According to DFT-HSE06, GaAlSe2 [I4/mcm] (+0.5% biaxial strain in the (001) plane) has a strain along the (001) plane normal of -0.162 %. According to DFT-PBEsol, Ge2 Ir2 U1 [I4/mmm] (ε_biax = +2% in the (001) plane) (remark: not the ground state) has a strain along the (001) plane normal of -1.577 %. At the DFT-r2SCAN level, Au3 Pd4 V1 [Fmmm] (ε_biax = -1% in the (001) plane) (remark: doubtful: the cells may be in different spin or electronic states, so their differences needn't come from the stated change) shows a strain along the (001) plane normal of 1.408 %. According to DFT-PBEsol, Cu1 P2 U1 [I4/mmm] (ε_biax = +3% in the (001) plane) has a strain along the (001) plane normal of -3.851 %. At the DFT-HSE06 level, Ca4 Ge1 Mg4 Si3 [I4mm] (ε_biax = +1.5% in the (001) plane) shows a strain along the (001) plane normal of -1.002 %. According to DFT-r2SCAN, Al4 Co2 Cu1 Ru1 [I4/mmm] (ε_biax = -1.5% in the (001) plane) has a strain along the (001) plane normal of 1.704 %. At the DFT-r2SCAN level, Ag1 Cr1 Zr2 [P4/mmm] (ε_biax = -2% in the (001) plane) shows a strain along the (001) plane normal of 2.983 %. At the DFT-r2SCAN level, Hf2Sn [I4/mmm] (-1.5% biaxial strain in the (001) plane) shows a strain along the (001) plane normal of 1.316 %.